1. trigonal PtPd2 in P-3m1, +2% biaxial strain in the (0001) plane: HSE12s (remark: without LO-TO splitting) highest Γ-point phonon frequency 195 1/cm
2. SnGeSe4 in C2: GGA-PBEsol maximum zone-centre vibrational frequency of the computational cell 290.0 1/cm, excess enthalpy over a mechanical mixture of I-42d GeSe2 and I-42d SnSe2 -2.025 meV per atom
3. tetragonal Zr2SiAsTe2 in P-4m2, +0.75% biaxial strain in the (001) plane: r2SCAN+rVV10 mean atomic volume 23.4 A^3/atom
4. tetragonal MgHfN2 in I41/amd: r2SCAN+rVV10 mean atomic volume 11.1 A^3/atom
5. orthorhombic Cd2Zn3S2Se3 in Imm2: MACE-MPA-0 (machine-learned potential) wavenumber of the lowest-lying optical phonon at the Brillouin zone centre (negative if imaginary) 31.60 1/cm
6. PdSn in P63/mmc: rVV10 DOS near E_F (about ±0.2 eV) 0.539 states/eV per atom, mean Fermi velocity ⟨v_F⟩ 7.569 10⁵ m/s
7. tetragonal LiLu2AuO2Te2 in P-4m2: HSE calculated band gap E_g 1.20 eV
8. tetragonal MgCdS2 in I-42d: PET-MAD-S 1.6 (machine-learned potential) mean atomic volume 23.9 A^3/atom
9. LuScSe2BrCl in Pmm2: r2SCAN+D3(BJ) (remark: without LO-TO splitting) highest Γ-point phonon frequency 297 1/cm
10. monoclinic Li2SrSnTeSe3 in Cm: r2SCAN+D3(BJ)-ATM harmonic mean of the directional hole effective masses 0.686 m₀
11. CdHg2ZnTe4 in P-4m2, +1% biaxial strain in the (110) plane: HSE lattice strain Δd/d_0 of the (110) planes -1.250 %
12. tetragonal Ca4Ir2InGaN2 in I4/mmm: HSE calculated band gap E_g 0.00 eV
13. tetragonal TaRhIr2 in P4/mmm: r²SCAN resistivity–mean free path product in the basal plane 12.08 10⁻¹⁶ Ω m², bulk resistivity × MFP, c direction 13.34 10⁻¹⁶ Ω m²
14. Sn2PtSe6 in P-31m: rVV10 mean atomic volume 25.7 A^3/atom
15. Hf3N2 in R-3m, on the lattice of Ti3N2: MS-PBEl DOS near E_F (about ±0.2 eV) 0.334 states/eV per atom
16. monoclinic Ba2BiNbO6 in C2/m: r²SCAN mean atomic volume 15.8 A^3/atom